Computed values

| formula | system | functional | remark | result |
|---|---|---|---|---|
| α-cristobalite SiO$_2$(101) slab with single (Q3) silanols at a coverage of 4.9 nm⁻² | Si atom (in C2H7O3Si; bonded to 3 O, and to O of the surface) of the adsorbed product of the step O-Si(nPr)(OMe)2* + H2O → O-Si(OH)(OMe)2* + C3H8 (earlier: Si(nPr)(OMe)3 binds at O-H and loses OMe as MeOH), adsorbed at a surface density of 0.61 × 10¹⁴ per cm² | HSE06 ΔSCF on r2SCAN+rVV10 geometries | not checked against measurements; the product may have lower forms | core-level Si 2p3/2 binding-energy shift (relative to Si bonded to 3 O and C in gaseous Si(nPr)(OMe)3) 1.23 eV |
| bare (010)-oriented β-Ga$_2$O$_3$ surface | Si atom (in C3H9Si; bonded to 3 C, and to O of the surface) of the adsorbed product of the step SiMe3(NMe2) → SiMe3* + NMe2*, adsorbed at a surface density of 0.73 × 10¹⁴ per cm² | PBEsol ΔSCF on r2SCAN+rVV10 geometries | not checked against measurements; the surface is metastable, as it has a lower form; the product may have lower forms | core-level Si 2p3/2 binding-energy shift (relative to Si bonded to N and 3 C in gaseous SiMe3(NMe2)) 0.96 eV |
| bare CoSi2(111), ending in a Si-Co-Si trilayer | Si atom (in SiH3; bonded to 3 H, and to Co of the surface) of reacted Si2H6 (split into SiH3 (on Co) and SiH3 (on Co and Si)), coverage 0.91 per nm² | RPBE ΔSCF on r2SCAN+rVV10 geometries | not checked against measurements; other products may be lower | core-level Si 2p3/2 binding-energy shift (relative to Si bonded to 3 H and Si in gaseous Si2H6, after adding the adsorbate-free surface's work function) -2.19 eV |
| amorphous HfO$_2$ surface at a coverage of 6.7 OH per nm² | Si atom (bonded to N and 3 C) of intact adsorbed SiMe3(NMe2), adsorbed at a surface density of 0.84 × 10¹⁴ per cm² | r2SCAN ΔSCF on r2SCAN+rVV10 geometries | not checked against measurements; one small patch, and a learned potential made the glass | core-level Si 2p3/2 binding-energy shift (relative to Si bonded to N and 3 C in gaseous SiMe3(NMe2)) -0.47 eV; initial-state part of the Si 2p3/2 shift (relative to Si bonded to N and 3 C in gaseous SiMe3(NMe2)) 0.55 eV; final-state (screening) part of the Si 2p3/2 shift (relative to Si bonded to N and 3 C in gaseous SiMe3(NMe2)) -1.02 eV |
| Mo(110)-(2×1)-O (θ = 1/2, 3-fold hollow sites) | Si atom (bonded to 4 H) of intact adsorbed SiH4, adsorbed at a surface density of 0.89 × 10¹⁴ per cm² | PBEsol ΔSCF on r2SCAN+rVV10 geometries | not checked against measurements; at best metastable, as a reacted form is lower | core-level Si 2p3/2 binding-energy shift (relative to Si bonded to 4 H in gaseous SiH4, after adding the adsorbate-free surface's work function) -1.61 eV |
| bare Si(100), with buckled dimers (p(2×2)) | Si atom (in Cl2HSi; bonded to H and 2 Cl, and to Si of the surface) of reacted SiHCl3 (split into Cl2HSi (on Si) and Cl (on Si)), coverage 0.85 per nm² | HSE06 ΔSCF on r2SCAN+rVV10 geometries | not checked against measurements; other products may be lower | core-level Si 2p3/2 binding-energy shift (relative to Si bonded to H and 3 Cl in gaseous SiHCl3) -2.79 eV |
| bare NiSi(010), in the setting Pnma, whose b is the shortest axis | Si atom (in C6H18N3Si; bonded to 3 N, and to Si of the surface) of reacted SiH(NMe2)3 (split into C6H18N3Si (on Si) and H (on Ni)), coverage 0.89 per nm² | r2SCAN ΔSCF on r2SCAN+rVV10 geometries | not checked against measurements; the thin slab distorts; the surface is metastable, as it has a lower form; other products may be lower | core-level Si 2p3/2 binding-energy shift (relative to Si bonded to H and 3 N in gaseous SiH(NMe2)3, after adding the adsorbate-free surface's work function) 0.03 eV; initial-state part of the Si 2p3/2 shift (relative to Si bonded to H and 3 N in gaseous SiH(NMe2)3, after adding the adsorbate-free surface's work function) 2.54 eV; final-state (screening) part of the Si 2p3/2 shift (relative to Si bonded to H and 3 N in gaseous SiH(NMe2)3, after adding the adsorbate-free surface's work function) -2.51 eV |
| uncovered (111) face of rhodium | Si atom (bonded to N and 3 C) of intact adsorbed SiMe3(NMe2), adsorbed at a surface density of 1.01 × 10¹⁴ per cm² | PBEsol ΔSCF on r2SCAN+rVV10 geometries | not checked against measurements; the hole is probably overscreened in this small cell | core-level Si 2p3/2 binding-energy shift (relative to Si bonded to N and 3 C in gaseous SiMe3(NMe2), after adding the adsorbate-free surface's work function) 0.29 eV |
| pristine NiAl (110) facet | Si atom (bonded to 2 H, and to 2 Ni of the surface) of intact adsorbed SiH4, adsorbed at a surface density of 1.08 × 10¹⁴ per cm² | r2SCAN ΔSCF on r2SCAN+rVV10 geometries | not checked against measurements; partly dissociated, with a bond stretched by over 18% | core-level Si 2p3/2 binding-energy shift (relative to Si bonded to 4 H in gaseous SiH4, after adding the adsorbate-free surface's work function) -2.12 eV; initial-state part of the Si 2p3/2 shift (relative to Si bonded to 4 H in gaseous SiH4, after adding the adsorbate-free surface's work function) 1.33 eV; final-state (screening) part of the Si 2p3/2 shift (relative to Si bonded to 4 H in gaseous SiH4, after adding the adsorbate-free surface's work function) -3.45 eV |
| hydroxylated α-Al2O3(0001), with 15.3 bridging OH per nm² | Si atom (bonded to 2 H and 2 I, and to O of the surface) of intact adsorbed SiH2I2, coverage 0.73 per nm² | PBEsol ΔSCF on r2SCAN+rVV10 geometries | not checked against measurements | core-level Si 2p3/2 binding-energy shift (relative to Si bonded to 2 H and 2 I in gaseous SiH2I2) -2.18 eV |
| pristine TiN (100) facet | Si atom (bonded to 2 H, and to Ti of the surface) of intact adsorbed SiH2I2, adsorbed at a surface density of 0.86 × 10¹⁴ per cm² | RPBE ΔSCF on r2SCAN+rVV10 geometries | not checked against measurements; partly dissociated, with a bond stretched by over 18% | core-level Si 2p3/2 binding-energy shift (relative to Si bonded to 2 H and 2 I in gaseous SiH2I2, after adding the adsorbate-free surface's work function) -5.46 eV |
| Ru(0001), with a quarter layer of O in hcp hollows (2×2) | Si atom (in ISi; bonded to I, and to O and Ru of the surface) of reacted SiI4 (split into ISi (on O and Ru) and 3 × I (on Ru)), coverage 0.99 per nm² | RPBE ΔSCF on r2SCAN+rVV10 geometries | not checked against measurements; other products may be lower | core-level Si 2p3/2 binding-energy shift (relative to Si bonded to 4 I in gaseous SiI4, after adding the adsorbate-free surface's work function) -3.27 eV |